Task: estimate the transition-state theory on rev-vdW-DF2//r2SCAN+rVV10 result for the reaction Ru(tmm)(CO)3 → Ru(tmm)(CO)2* + CO (Ru(tmm)(CO)3 = tricarbonyl(trimethylenemethane)ruthenium) at a full inhibitor layer of butanoic acid (bound by nPrCOOH + OH* → C4H7O2* + H2O; 3.4 per nm²), less one molecule per cell, on amorphous SiO2 with 4.1 OH/nm² (1.45 nm² cell, gas at 10 Pa) (remark: not checked against measurements; an unconfirmed saddle; one patch of a glass that a learned potential made; the slab has a lower form; with estimated vibrations).
Answer: log10 of the rate constant of the reaction from the adsorbed state in s⁻¹ (250 °C) -3.8